Calculated properties

1. silicon (amorphous, hydrogenated, 10 at.% H, cell formula H₁₂Si₁₀₈), one HF molecule: r2SCAN on r2SCAN+rVV10 geometries (remark: not checked against measurements; a learned potential made the glass; for the intact gas, which may also react with the glass) energy of solution at the energetically preferred site (w.r.t. the free gas, negative means bound, median of 5 model cells) -0.21 eV
2. β-Si₃N₄(0001) termination carrying 6.0 OH + 6.0 NH per nm², N atom (in C8H25HfN4; bonded to 2 C and Hf; one of 3 alike) of reacted Hf(NMe2)4 (turned into C8H25HfN4 (with H from the slab, on O)), 0.67 nm⁻² coverage: r2SCAN ΔSCF on r2SCAN+rVV10 geometries (remark: not checked against measurements; the surface is metastable, as it has a lower form; other products may be lower) N 1s binding energy minus that of N bonded to 2 C and one Hf in Hf(NMe2)4 gas -0.11 eV, nitrogen 1s chemical shift (initial-state part, relative to nitrogen bonded to 2 C and Hf in TDMAH vapour) 0.74 eV, part of the N 1s core-level shift arising from screening of the core hole, referenced to N bonded to 2 C and Hf in tetrakis(dimethylamino)hafnium vapor -0.85 eV
3. InGaZnO₄ (#10), Li-for-Zn substitution, Ga and Zn ordered in rows, charge +1, spin 1, about C1 symmetry, nucleus: Zn with 4 O at 1.94 to 1.98 Å, 2.54 Å from the atom with the most spin: HSE ⁶⁷Zn quadrupolar coupling constant CQ -7.03 MHz, asymmetry parameter of the electric-field-gradient (EFG) tensor 0.35, Voronoi atomic spin population ρ 0.007 electrons, spin-up minus spin-down s occupation in the atom's PAW sphere -0.004 electrons, atomic p spin population ρp (PAW sphere) -0.005 electrons, d-orbital spin population in the atom's PAW sphere 0.018 electrons
4. amorphous In-Ga-Zn oxide (In:Ga:Zn = 4:1:1), O atom (bonded to 3 In and 1 Ga; 3.72 Å from the defect) at an O vacancy (charge 0; the missing O was bonded to 3 In and 1 Zn; nearest metals In at 1.7 Å, In at 2.1 Å, Zn at 2.3 Å, In at 2.4 Å and Zn at 3.3 Å): LAK on r2SCAN geometries (remark: such values missed their lab check; a learned potential made the glass; it may ionize in a larger cell) ¹⁷O C_Q 1.91 MHz